Computed values

amorphous InGaZnO4 generated with a cooling rate of 3 K/ps, O atom (bonded to 2 In and 2 Zn at 1.94 to 2.27 Å), undefected host, quenched structure no. 5
functional: LAK on r²SCAN geometries
remark: such values missed their lab check; a learned potential made the glass
electric quadrupole coupling constant C_Q of the O-17 nucleus: 2.28 MHz